Ta₂CN (space group P3m1) (-3% biaxial strain in the (0001) plane) was studied in r2SCAN, where its DOS near EF (about ±0.2 eV) equals 0.520 states/eV per atom, its average electron speed at the Fermi level equals 3.928 10⁵ m/s and its half-trace of the in-plane stress tensor (compression negative) equals -10.16 GPa.